First-principles data

At the TASK level, Sb-for-Si substitution near the Si4O5N2/Si(001) interface (1.2 Å from interface 2 in a-Si4O5N2, coordinated by 1 N and 3 O) (remark: one site in one model; shallow levels aren't counted) shows a ground-state charge state in the p-type limit (EF at the Si VBM) of 1 e and a q(EF = EC), Si of -1 e.